First-principles data

We ran GFN1-xTB (tight binding) on white tin (Sn) ((001)-plane biaxial strain: +2.4%, cell clamped out of plane) and found that its lowest zone-center optical phonon frequency (negative if imaginary) is -53.44 cm-1.